Simulation summary

tetragonal BaO2(110)/matlockite-type PbBrF(001) heterointerface, fit 2 by r²SCAN+rVV10 with HSE06 band edges → valence band offset E_v(film) − E_v(substrate) 2.46 eV, conduction band offset E_c(film) − E_c(substrate) 3.05 eV
tetragonal ScVO4(101)/cubic MgSe2(110) heterointerface by r²SCAN+rVV10 with HSE06 band edges → valence band offset E_v(film) − E_v(substrate) -2.80 eV, conduction band offset E_c(film) − E_c(substrate) -1.33 eV
tetragonal SrHCl(001)/cubic SrS(100) heterointerface by r²SCAN+rVV10 with HSE06 band edges → valence band offset E_v(film) − E_v(substrate) -0.706 eV, conduction band offset E_c(film) − E_c(substrate) 0.919 eV
tetragonal MgF2(100)/orthorhombic GaO2H(100) heterointerface by r²SCAN+rVV10 with HSE06 band edges → valence band offset E_v(film) − E_v(substrate) -2.48 eV, conduction band offset E_c(film) − E_c(substrate) 1.63 eV